According to r2SCAN, hydrogen interstitial (H_i) in a-In-Ga-Zn-O with In:Ga:Zn = 2:1:2 (sample size 28 (sites that can act as electron traps), Fermi level at EC) (remark: a learned potential made the glass) has a proportion of sites with a stable charge of +1 of 100 %.
According to r²SCAN + Boltzmann transport, α-YC2 (remark: this method missed its lab check) has an electron-phonon resistivity at 295 K along [100] of 18.1 micro-ohm cm, a phonon-limited electrical resistivity along c at 295 K of 9.74 micro-ohm cm and a phonon-limited electrical resistivity at 295 K, averaged over directions of 14.1 micro-ohm cm.
At the r²SCAN+rVV10 level, the removal of one surface atom as Ir(g) on iridium (100) surface, bare before adsorption, with 13.6 × 10¹⁴ H atoms/cm² adsorbed (periodic surface cell, 1.18 nm² in area) (remark: not checked against measurements; an upper bound) shows an energy cost of removal at the easiest site found, with any ligands abstracted from the surface of 8.77 eV.
At the scalar-relativistic PBE0 level, the I–Ta pair (neutral atoms, isolated) (most stable electronic state found, E = 0 for the dissociated atoms) (remark: not checked against measurements) shows an interaction potential at an internuclear distance of 0.9 Å of 471.2 eV and an interaction potential at an internuclear distance of 1 Å of 302.8 eV.
At the r²SCAN with spin–orbit coupling + Boltzmann transport level, Ru2Si in Pnma (remark: the same calculation in r2SCAN missed its lab check; the mean free path is too short for Boltzmann transport to be reliable) shows an electron-phonon resistivity at 673 K along [100] of 151 micro-ohm cm, a phonon-limited electrical resistivity along b at 673 K of 65.7 micro-ohm cm, a phonon-limited electrical resistivity along c at 673 K of 137 micro-ohm cm and a phonon-limited electrical resistivity at 673 K, averaged over directions of 103 micro-ohm cm.
According to HSE06 on r²SCAN geometries, an H atom (neighbours Ga at 1.65 Å (which has 4 O), In at 1.96 Å (5 O); nearest O at 2.48 and 2.50 Å) at interstitial H (charge -1; as H on metal; nearest metals Ga at 1.6 Å, In at 2.0 Å, Ga at 2.9 Å, Ga at 3.1 Å and Ga at 3.1 Å) in low-density amorphous InGaZnO4 (5.24 g/cm³) (remark: such values missed their lab check, which had only other elements; a learned potential made the glass; usually not the lowest form at this charge) has a nuclear quadrupole coupling constant C_Q of ²H of 0.082 MHz and an electric-field-gradient (EFG) asymmetry η of 0.12.
According to PBEsol ΔSCF on r²SCAN geometries, an Y monovacancy neighboring F on the O site (V_Y–F_O) in cubic Y2O3 (charge -2, on the Y site with 6 O at 2.28 Å, atom: F with 3 Y at 2.26 to 2.40 Å and 2 O at 2.79 to 2.81 Å, part of the defect) (remark: such values missed their lab check, which had only other elements) has a F 1s BE shift referenced to the fluorine-on-oxygen defect with charge +1 of -1.32 eV.
According to r²SCAN+rVV10, t-ZrO2:Mg (P42/nmc) with 6.25% Mg on the cation sublattice and 3.12% charge-compensating V_O on the O sublattice (σ = 0, single SQS configuration, Zr30Mg2O62) has a V/N_cation of 33.30 Å3.
At the HSE06 on r²SCAN geometries level, an In atom (neighbours O at 2.12, 2.16, 2.20, 2.23 and 2.25 Å; nearest metal Ga at 3.04 Å; 2.1 Å from the defect) with the most spin in its sphere at an O vacancy (charge +1; the missing O was bonded to 1 In and 2 Ga; nearest metals Ga at 2.0 Å, In at 2.1 Å, Ga at 2.6 Å, Ga at 2.9 Å and In at 3.6 Å) in a-InGaO (In:Ga = 2:1) (remark: not checked against measurements; a learned potential made the glass; the structure isn't a minimum in HSE06; it may ionize in a larger cell; this method's Ga and In couplings were 30 to 70% too small in two measured radicals; the isotropic part lacks core polarization; this form is never the stable one in HSE06) shows an A_iso(¹¹⁵In) of 2546 MHz, an A_min(¹¹⁵In) (hyperfine principal value of smallest magnitude) of 2491 MHz, a middle eigenvalue of the In-115 hyperfine matrix (ordered by magnitude) of 2495 MHz and a largest-magnitude principal value of the ¹¹⁵In hyperfine tensor of 2652 MHz.
According to ωB97M-V without VV10//ωB97X-D3(BJ), gaseous FeI3 (name: iron triiodide) has a μ of 0.01 D.
At the HSE06-D3(BJ)//r²SCAN+rVV10 level, the reaction Si2H6(g) → SiH3* + SiH3* (dissociative adsorption; SiH3 goes to the Si atom and SiH3 to the C atom) at the two atoms of one dimer (bare Si and bare C) on otherwise H-passivated Si(001)-2×1 surface (slab model with a 2.36 nm² lateral cell) (remark: not checked against measurements) shows a precursor-state adsorption energy before reaction (negative = bound) of -0.66 eV and a reaction energy with the separated reactants as the zero of energy, to the product of -2.93 eV.
According to r²SCAN+rVV10, H2S on chlorinated monoclinic HfO2(-111) with 2.3 terminal and 6.9 bridging Cl per nm² (adsorbed as the whole molecule, 0.76 per square nanometre) has a deformation energy of the surface of 0.01 eV, an energy cost of distorting the adsorbate from its free geometry to its adsorbed geometry of 0.00 eV, an adsorbate-surface interaction energy E_int at the adsorbed geometry of -0.26 eV, an Ec^nl contribution to E_ads of -0.13 eV, a change in zero-point energy upon adsorption of 0.04 eV and a largest harmonic wavenumber of the adsorbed species of 2697 cm⁻¹.